Simulation summary

At the r2SCAN+rVV10 level, the Zn(Co) defect in CuCo4Nb (F-43m) (1-in-16 replacement) shows a density of states within about 0.4 eV of the Fermi level of 0.868 states/eV per atom, a spin polarisation near the Fermi level of -41.65 % and a largest spin moment on one atom of 1.709 μB. At the r2SCAN meta-GGA level, the (11-20) surface of Ni2AuSn4 (R-3m) (10.5 Å film) shows a density of states within about 0.2 eV of the Fermi level of 0.474 states/eV per atom.